Calculated properties

According to DFT-PBE, Na3Pt [P63/mcm] has a density of 3.55 g/cm³, an energy above competing phases of 113 meV/atom, a cohesive energy of 2.22 eV/atom and a states at Fermi level of 0.62 per eV per atom.
According to DFT-PBE, LiYRh2 [Fm-3m] has a density of 7.53 g/cm³, an energy above competing phases of 95 meV/atom, a cohesive energy of 4.77 eV/atom and a states at Fermi level of 0.43 per eV per atom.
At the DFT-PBE level, Gd2CSe [P63/mmc] shows a density of 7.96 g/cm³, an energy above competing phases of 19 meV/atom, a cohesive energy of 5.56 eV/atom and a states at Fermi level of 0.06 per eV per atom.
At the DFT (r2SCAN) level, NaGaH3 [P21/c] shows a density of 2.39 g/cm³ and a cohesive energy of 2.37 eV/atom.
At the r²SCAN+rVV10 level, PbN2S2 [P212121] shows a density of 5.07 g/cm³, an energy above competing phases of 502 meV/atom and a cohesive energy of 3.55 eV/atom. In experiments on PbN2S2 (phase not stated), the density is 4.2 g/cm³.
According to DFT (r2SCAN), Ba2PtAlSi2 [P-6m2] has a density of 5.72 g/cm³, an energy above competing phases of 94 meV/atom and a states at Fermi level of 0.35 per eV per atom.
According to DFT (r2SCAN), BeH2 [I-43m] has a density of 0.60 g/cm³, an energy above competing phases of 21 meV/atom and a cohesive energy of 2.89 eV/atom. In experiments on BeH2 (amorphous), the density is 0.65 g/cm³ (298 K).
At the DFT (r2SCAN) level, CsLiSO4 [F-43m] shows a density of 3.29 g/cm³, an energy above competing phases of 11 meV/atom and a cohesive energy of 4.42 eV/atom.
According to DFT (r2SCAN), Zr2SiC [P63/mmc] has a density of 5.70 g/cm³, an energy above competing phases of 155 meV/atom, a cohesive energy of 6.75 eV/atom and a states at Fermi level of 0.37 per eV per atom.
According to DFT-PBE, CeB3C3 [Pm-3n] has a density of 6.00 g/cm³, an energy above competing phases of 317 meV/atom, a cohesive energy of 6.73 eV/atom and a states at Fermi level of 0.86 per eV per atom.
At the DFT (r2SCAN) level, Cs2Rb2Al5F19 [P4/mmm] shows a density of 3.89 g/cm³, an energy above competing phases of 44 meV/atom and a cohesive energy of 4.98 eV/atom.
At the DFT (r2SCAN) level, Ti6PtAlN2 [Fm-3m] shows a density of 6.49 g/cm³, a cohesive energy of 5.88 eV/atom and a states at Fermi level of 0.83 per eV per atom.
According to DFT (r2SCAN), dipotassium manganese tetrafluoride [I4/mmm] has a density of 3.04 g/cm³, an energy above competing phases of 1 meV/atom and a cohesive energy of 4.19 eV/atom. As measured, it has a density of 3 g/cm³ (K2NiF4 type, pycnometry).
At the DFT (r2SCAN) level, KTlO2 [R-3m] shows a density of 7.28 g/cm³, an energy above competing phases of -131 meV/atom and a cohesive energy of 3.34 eV/atom.
At the DFT (r2SCAN) level, Ta9Ni2Os2C7 [I4/mmm] shows a density of 15.24 g/cm³, an energy above competing phases of 6 meV/atom, a cohesive energy of 8.11 eV/atom and a states at Fermi level of 0.29 per eV per atom.
According to DFT (r2SCAN), ordered IrGe0.5Si0.5 [P21/m] has a density of 13.50 g/cm³, an energy above competing phases of 15 meV/atom, a cohesive energy of 6.23 eV/atom and a states at Fermi level of 0.51 per eV per atom.
According to r²SCAN+U, Cs2TlNiF6 [R-3m] has a density of 5.97 g/cm³ and an energy above competing phases of 40 meV/atom.
At the vdW-DF-cx level, Sm2(OH)3F3 [Pm] shows a density of 5.71 g/cm³ and an energy above competing phases of -3 meV/atom.
According to r²SCAN+rVV10, K2NaCuCl6 [P21/c] has a density of 2.59 g/cm³ and a cohesive energy of 3.09 eV/atom.
At the DFT-PBE level, LaCo2Ir3 [P6/mmm] shows a density of 13.87 g/cm³, an energy above competing phases of 65 meV/atom, a cohesive energy of 6.34 eV/atom and a states at Fermi level of 1.43 per eV per atom.
According to r²SCAN+U, KCo2O3 [Cc] has a density of 4.03 g/cm³ and an energy above competing phases of 14 meV/atom.
At the DFT (r2SCAN) level, LiNiCo3S4 [P-42m] shows a density of 4.03 g/cm³, a cohesive energy of 4.13 eV/atom and a states at Fermi level of 0.07 per eV per atom.
According to r²SCAN+U, NaMo2O4 [P2/m] has a density of 4.90 g/cm³ and an energy above competing phases of 99 meV/atom.
According to DFT (r2SCAN), ScTiO3 [R3c] has a density of 4.24 g/cm³, an energy above competing phases of 52 meV/atom, a cohesive energy of 6.91 eV/atom and a states at Fermi level of 0.16 per eV per atom.
According to DFT-PBE, K3MnS4 [Fmm2] has a density of 2.17 g/cm³, an energy above competing phases of 17 meV/atom and a cohesive energy of 3.26 eV/atom.
According to r²SCAN+U, K3CrOF5 [P-1] has a density of 2.85 g/cm³ and an energy above competing phases of 105 meV/atom.
According to r²SCAN+U, Cs3CoO3(O2) [Ima2] has a density of 3.75 g/cm³ and an energy above competing phases of 27 meV/atom.
At the DFT (r2SCAN) level, TaWO5I [Cm] shows a density of 7.05 g/cm³, an energy above competing phases of 103 meV/atom and a cohesive energy of 6.15 eV/atom.
According to DFT-PBE, Hf3GeO7 [R3m] has a density of 9.25 g/cm³, an energy above competing phases of 140 meV/atom and a cohesive energy of 6.99 eV/atom.
According to DFT (r2SCAN), neodymium orthoarsenate [I41/amd] has a density of 5.47 g/cm³ and an energy above competing phases of -183 meV/atom.
At the DFT (r2SCAN) level, LiPd2Cu [Fm-3m] shows a density of 8.97 g/cm³, a cohesive energy of 3.70 eV/atom and a states at Fermi level of 0.336 per eV per atom.
At the DFT (r2SCAN) level, Ta2W [I4/mmm] shows a density of 17.53 g/cm³, a cohesive energy of 8.04 eV/atom and a states at Fermi level of 0.89 per eV per atom.